compound  symmetry  case  theory  remark  result
NaSc2AgO4  C2/m  -  SevenNet-0 (machine-learned potential)  -  volume 12.5 Å³/atom
Ga2AlSb3  Imm2, no. 44  -2% uniaxial strain along [100]  HSE06@PBE  doubtful: the k-mesh, or the interpolation on it, may be too coarse  calculated band gap 1.11 eV
NaIO2F2  Cmcm, no. 63  +2.4% biaxial strain in the (010) plane  HSE06@PBE  -  calculated band gap 5.87 eV
Ba2Sc4ZrTiO12  Pm, no. 6  -  PBEsol  -  density 5.236 g/cm³; mean distance to the nearest neighbour 2.097 Å; lattice constant a 5.417 Å; lattice constant b 8.095 Å; lattice constant c 5.689 Å; β of the conventional cell 92.91 °